DFT results

According to optB88-vdW, a sheet of MoReS4 (C2/m) (2 layers) has a N(E) within ~0.2 eV of EF of 0.521 states/eV per atom.
At the GGA-PBE level, the (10-10) surface of γ-platinum dibismuthide (thickness t = 17.3 Å) shows a N(E) within ~0.2 eV of EF of 0.538 states/eV per atom.
At the BLYP level, the (11-20) surface of IrCu (R-3m) (thickness t = 8.0 Å) shows a N(E) within ~0.2 eV of EF of 1.225 states/eV per atom.
According to GGA-PBE, the (10-10) surface of TiMoN2 (P-3m1) (thickness t = 7.4 Å) has a N(E) within ~0.2 eV of EF of 0.582 states/eV per atom.